With rev-vdW-DF2, we obtain for Si-terminated hexagonal MoSi₂(101̄1) with adsorbed SiBr₂I₂ a Br-Si bond length of the adsorbed species of 2.22 Å and a length of the longest Si-I bond within the adsorbed species of 2.47 Å.